First-principles data

crystal, space group, method, magnetisation [T], spin polarisation at Fermi level [%]
Sr5Pa5O18, P-1, r2SCAN, 0.026, -71